First-principles data

compound & space group & case & method & remark & result & measured \\
\hline
Cs2N3Cl & P4/mbm & - & HSE06 & - & density ρ 3.505 g/cm^3; mean NN distance 2.291 Å; lattice constant a 6.284 Å; unit cell dimension c 8.237 Å; average distance d$_{avg}$ from Cl to the 18 nearest atoms 4.048 Å & - \\
HfSn4S2Se8 & P3m1 & - & PET-OMat-S+D3(BJ) (machine-learned potential) & - & bulk modulus B 33 GPa & - \\
HfMnPd$_{14}$ & P4/mmm, tetragonal & neutral Pd vacancy (V$_{\mathrm{Pd}}$) (site 1 of 5), supercell size: 32 atoms, reference: pure elements & SevenNet-0 (machine-learned potential) & - & formation energy E$_f$ 1.0 eV & - \\
LiSrBi(1 0 0) & P4/nmm, tetragonal & slab thickness = 7.2 Å & PBEsol & - & VBM depth below vacuum 3.1 eV & - \\
Sr$_5$N$_2$Se$_2$(1 0 0) & C2/m, monoclinic & slab thickness = 11.5 Å & vdW-DF-cx & - & electron affinity 1.9 eV & - \\
Ca3PtAl3Sn2 & P-62m & (10-10) surface, 18.8 Å film & vdW-DF3-opt1 & - & work function Φ 3.5 eV & - \\
ordered GaP$_{0.5}$As$_{0.5}$(0 1 0) & P2$_1$/m, monoclinic & slab thickness = 17.6 Å & r2SCAN & - & electron affinity 4.2 eV & - \\
Ca$_2$Pd$_4$Ge$_3$Si & C222, orthorhombic & - & BEEF-vdW & - & DOS near E$_F$ (about ±0.4 eV) 0.466 states/eV per atom & - \\
SbSeCl & P2$_1$/m, monoclinic & ultrathin sheet, 3L & PBEsol+D3(BJ) & - & electron affinity 5.1 eV & - \\
Ta$_3$Ag$_2$ & Fmmm, orthorhombic & - & PBEsol & doubtful: it relaxed to a cell whose proportions differ from the given one's by over 8% & elastic stiffness c33 249.8 GPa; elastic stiffness c44 88.50 GPa; VRH Poisson's ratio 0.323; v$_L$ (polycrystal) 4.349 km s⁻¹; v$_t$ (polycrystal) 2.223 km s⁻¹; Debye temperature from elastic constants 287.5 K & - \\
Sr2Zn4AlGe3 & P-4m2 & neutral B interstitial, 30-atom cell, from the pure elements & r2SCAN+D3(BJ) & - & formation energy E$_f$ 2.1 eV & - \\
TiNbV(1 1 0) & P4/nmm, tetragonal & slab thickness = 4.5 Å & r2SCAN+rVV10 & - & specific surface energy 2.4 J/m^2 & - \\
Ag$_2$CdGeSe$_2$Te$_2$ & Fmm2, orthorhombic & - & PBEsol & - & lowest zone-center optical phonon frequency (negative if imaginary) 22.12 cm^-1 & - \\
TiAg$_4$ & I4/m, tetragonal & - & r2SCAN+SOC & doubtful: the average over energy may be far from the value at the Fermi level itself, and can even change the other way & DOS near E$_F$ (about ±0.2 eV) 0.634 states/eV per atom & - \\
RbIn$_5$S$_8$ & C2/m, monoclinic & S-site P (P$_{\mathrm{S}}$) (site 4 of 4), sublattice concentration 1/16 & r2SCAN+rVV10 & - & net magnetic moment of the simulation cell (spin only) 1 μ_B; largest on-site spin moment 0.414 μ_B & - \\
Ti$_2$PtAl$_3$ & P6$_3$/mmc, hexagonal & - & PBEsol & - & mean atomic volume 15 Å^3/atom & - \\
Ta2RuPt & I4/mmm & (100) surface, 6.1 Å film & MS0 & - & work function Φ 4.7 eV & - \\
K$_2$Sn$_2$S$_5$ & C2/c, monoclinic & S-site As (As$_{\mathrm{S}}$) (site 1 of 3), sublattice concentration 1/20 & HSE03 & doubtful & computed maximum bandgap in the neighbourhood of the Fermi energy 1.283 eV & undoped K2Sn2S5 (monoclinic, C2/c): band gap = 2.36 eV \\
CaY$_3$ & - & (0001) slab, ~11 Å slab cut parallel to the {0001} planes of the hexagonal parent structure & LDA & - & computed bandgap energy 0.0 eV & - \\
Y$_2$MnSnO$_6$ & R3, rhombohedral & Y-site Bi (Bi$_{\mathrm{Y}}$) (site 2 of 2), sublattice concentration 1/8 & r2SCAN+rVV10 & - & net magnetic moment of the simulation cell (spin only) 20 μ_B; largest on-site spin moment 4.311 μ_B & - \\
kesterite-type copper zinc germanium sulfide & - & point defect B_Ge, 1 out of 4 & LDA & doubtful & net magnetic moment of the simulation cell (spin only) 0.137 μ_B; largest on-site spin moment 0.014 μ_B & - \\
ZrW$_2$MoN$_2$(1 1 0) & P4mm, tetragonal & slab thickness = 4.3 Å & HSE06 & doubtful & DOS near E$_F$ (about ±0.2 eV) 0.632 states/eV per atom & - \\
RuNiSi & - & (001) slab, approximately 10 Å thick, indexed in the ordered unit cell, with Ir on the outermost Ni sites & r2SCAN & - & work function Φ 4.9 eV & - \\
Ti$_2$RuRh(1 1 0) & Fm$\bar{3}$m, cubic & slab thickness = 4.3 Å & r2SCAN & - & specific surface energy 2.1 J/m^2 & - \\